First-principles data

Q: What does LAK on r2SCAN geometries give for an O atom (neighbours In at 2.09 Å (which has 5 O), In at 2.10 Å (5 O), In at 2.13 Å (5 O), In at 2.26 Å (5 O); 2.72 Å from the defect) at an O vacancy (charge 0; the missing O was bonded to 3 In and 2 Zn; nearest metals In at 1.5 Å, In at 2.3 Å, In at 2.4 Å, Zn at 2.4 Å and Zn at 2.5 Å) in amorphous oxide with a metal composition of In:Ga:Zn = 4:1:1 (remark: such values missed their lab check; a learned potential made the glass)?
A: The electric quadrupole coupling constant C_Q of the O-17 nucleus is 2.67 MHz and the asymmetry ηQ of the quadrupole coupling tensor is 0.17.

Task: estimate the RPBE result for Sn_4 on clean TaC(100) (most stable configuration found, no reaction with the surface) (remark: the same calculation in r2SCAN+rVV10 missed its lab check).
Answer: binding energy per atom relative to isolated adatoms (positive = bound) 0.04 eV, adatom detachment energy (one atom, final state an isolated adatom) 0.00 eV, per-atom atomization energy of the supported cluster, to free atoms and the bare surface 2.90 eV and dissociation energy into adsorbed 2-atom and 2-atom clusters -0.11 eV

Q: What does r2SCAN+rVV10 give for Be-substituted rocksalt MgO (4 Be_Mg per 16-f.u. cell) (one SQS, (111) film clamped to the VN lattice, space group P1, pseudocubic axes a ≤ b ≤ c) (remark: not checked against measurements; for one orientation of the dopants; the film keeps a shear from its dopants' order)?
A: The lattice parameter a is 4.093 angstrom, the b-axis lattice constant is 4.118 angstrom and the c-axis lattice constant is 4.193 angstrom.

Task: estimate the ωB97M-V//ωB97X-D3(BJ) result for the gas-phase dissociative electron attachment e⁻ + P(OH)(OiPr)2 → P(OiPr)2 + OH⁻ (remark: not checked against measurements).
Answer: thermodynamic threshold (T = 0 K) 2.78 eV

Task: estimate the HSE result for O vacancy in amorphous In–Ga–Zn–O with a cation ratio In:Ga:Zn of 2:3:1 (average of 11 sites, O surrounded by 1 In + 2 Ga, Fermi level set to the CBM, referenced to ½O2) (remark: a learned potential made the glass; not checked against measurements).
Answer: E_f (q = +2) 3.38 eV

Q: What does BEEF-vdW on rescaled rev-vdW-DF2 geometries give for substitutional Mg at a lattice site 2.2 Å below the stepped Rh(211) surface (remark: the same calculation in rev-vdW-DF2 missed its lab check on pure metals)?
A: The energy to replace one rhodium atom with magnesium using the elemental solids as reservoirs is -1.10 eV and the energy of segregation from the corresponding site 4.5 Å deep to this site (negative if favorable) is -0.42 eV.

Q: What does r²SCAN give for a Zn atom (with a share of the trapped electrons; neighbours O at 1.98 and 2.07 Å; nearest metal Ga at 2.47 Å; 1.25 Å from the defect) at an O vacancy (charge 0; the missing O was bonded to 2 Ga and 1 Zn; nearest metals Zn at 1.3 Å, Ga at 1.5 Å, Ga at 2.9 Å, Ga at 3.2 Å and Ga at 3.3 Å) in amorphous oxide with a metal composition of In:Ga:Zn = 1:4:1 (remark: a learned potential made the glass)?
A: The additional s electron count in the atom's sphere compared with its defect-free value is 0.13.

Task: estimate the ωB97M-V/SMD//B3LYP-D4 result for the aqueous cleavage of the Si-O bond of Si(CH2CH2CF3)(CH3)2-OSiH3 (a cluster model of a silylated oxide or low-k film) by HF (3 further explicit waters, etchant at 1 mol/L, associative path) (remark: this method missed its lab check).
Answer: electronic energy of the entrance-channel complex relative to the separated-reactant asymptote -27.3 kJ/mol, E_elec rel. to isolated reactants (TS1, Si-F formation, 2 × H transfer) 40.4 kJ/mol, Eel(adduct intermediate) − Eel(separated reactants) 39.8 kJ/mol, ΔEel(TS2, Si–O cleavage + 2 H transfers) vs. separated reactants 38.7 kJ/mol and product complex (PC) electronic energy relative to infinitely separated reactants -39.2 kJ/mol

Task: estimate the r2SCAN on HSE06 geometries result for the In–F complex (In_Hf–F_O) in monoclinic HfO2 (charge -1, spin 1/2, on the O site with 3 Hf at a mean 2.08 Å, about C1 symmetry, nucleus: O with 2 Hf at 2.01 to 2.02 Å and 1 In at 2.29 Å, 2.29 Å from the atom with the most spin) (remark: this charge is never the stable one; in a test radical the isotropic part was over 25% off the all-electron value).
Answer: ¹⁷O A_iso -37.8 MHz and anisotropic ¹⁷O hyperfine coupling constant b (A∥ = a + 2b) -4.49 MHz

Q: What does HSE give for O interstitial in low-density amorphous InGaZnO4 (4.75 g/cm³) (at a site where it rests at charge 0 as a peroxide ion, with O bonded to Ga at 1.90 Å, In at 2.28 Å, and O bonded to Zn at 2.15 Å, In at 2.25 Å, In at 2.26 Å) (remark: a learned potential made the glass; not checked against measurements, and a related check on crystals missed; a single hole may be bound too weakly; one site in one model; includes a lasting rearrangement of the glass; a lower form of another sort isn't counted)?
A: The E_CBM - E(-2/-1) is 1.87 eV and the E(-2/-1) - E_VBM is 0.74 eV.

Q: What does ωB97M-V/SMD//B3LYP-D4 give for W–O bond cleavage in WO2(OH)-OWO2OH (a cluster model of WO3) by H3PO4 in aqueous solution (+1 explicit H₂O, etchant 1 mol/L, metal coordinates the incoming group first) (remark: this method missed its lab check; includes the metal's uptake of water; the metal may hold too few waters; forms with a further bridge, which can be much lower, were left out)?
A: The electronic energy of the entrance-channel complex relative to the separated-reactant asymptote is -83.2 kJ/mol, the electronic energy change from the separated reactants to the first transition state (forming the W-O bond) is -84.4 kJ/mol, the electronic energy change from the separated reactants to the first intermediate (metal bearing a new group other than water, bond still intact) is -104.9 kJ/mol, the relative electronic energy of TS2 (W–O bond forming, separated reactants = 0) is -96.9 kJ/mol, the electronic energy of IM2 (uncleaved, with a new non-water group attached to the metal) relative to the sum of the isolated reactant energies is -100.7 kJ/mol and the electronic energy of the tungsten–oxygen bond cleavage transition state (TS3) referenced to the infinitely separated reactants is -61.0 kJ/mol.

Q: What does r²SCAN give for C_Si + H near the 4H-SiC/SiO2 interface (polar faces) (1.4 Å deep in 4H-SiC, interface 2, C-face (000-1) 4H-SiC/SiO2) (remark: one site in one model; includes a wider rearrangement of the stack; not checked against measurements)?
A: The H binding energy EB w.r.t. the free atom in the p-type limit (EF at the VBM of 4H-SiC, positive means bound) is 2.66 eV.

Task: estimate the transition-state theory on RPBE//r2SCAN+rVV10 result for the reaction H* + H* → H2(g) (recombinative desorption) at two bonded surface atoms (Al-H and As-H) on (110)-oriented AlAs surface, otherwise free of adsorbates (cell area 1.36 nm²) (remark: r2SCAN+rVV10 missed its lab check on barriers; a higher saddle may lie on the way).
Answer: decadic logarithm of the unimolecular rate constant in s⁻¹ for barrier crossing at 400 °C 5.3, decadic logarithm of the unimolecular rate constant in s⁻¹ for barrier crossing at 550 °C 6.7 and decadic logarithm of the unimolecular rate constant in s⁻¹ for barrier crossing at 700 °C 7.7

Q: What does detailed balance with unit sticking on rev-vdW-DF2 give for cod adsorbed on Al/Cu-terminated η2-CuAl(001) (axes b < c < a) (cod: 1,5-cyclooctadiene) (remark: this method missed its lab check on binding energies)?
A: The log10 k_des (s⁻¹) at 200 °C is 3.5, the log10 k_des (s⁻¹) at 300 °C is 6.0 and the log10 k_des (s⁻¹) at 400 °C is 7.8.

Task: estimate the harmonic transition-state theory on RPBE//rev-vdW-DF2 result for F elimination from adsorbed CH3F to adsorbed CH3 on Si-terminated ZrSi2(021) (lattice axes c < a < b) (remark: a structure isn't fully relaxed; the reactant is unbound in this method, so this means little).
Answer: log10 of the rate constant of the forward reaction in s⁻¹ at 200 °C 5.5, log10 of the rate constant of the forward reaction in s⁻¹ at 300 °C 6.9 and log10 of the rate constant of the forward reaction in s⁻¹ at 400 °C 8.0

Q: What does r²SCAN give for an O atom (bonded to 2 Ga and 1 Zn; 3.36 Å from the defect) at interstitial H (charge -1; as a hydroxyl; nearest metals Ga at 2.5 Å, Zn at 2.5 Å, Ga at 2.6 Å, Ga at 2.7 Å and Ga at 2.9 Å) in amorphous gallium zinc oxide with an atomic Ga:Zn ratio of 5:1 (remark: not checked against measurements; a learned potential made the glass; metals trap two of the electrons; without the cell's charged background, about 0.2 eV higher per unit of positive charge; with the core hole its sign may differ)?
A: The ΔEB(O 1s, initial state) with respect to the pristine-film O average is -0.43 eV and the initial-state O 1s core-level binding energy shift relative to the same atom in the defect-free structure is -0.09 eV.